Calculated properties

Q: What does DD-PBE0 on HSE06 geometries give for the Pt–Zn complex (Pt_Si–Zn_Si) in c-Si (q = -1, S = 1/2, approximate Cs symmetry) (remark: sensitive to the k-mesh)?
A: The net spin on all the Pt atoms is 0.20 electrons, the net spin on all the Si atoms is 0.77 electrons and the net spin on all the Zn atoms is 0.02 electrons.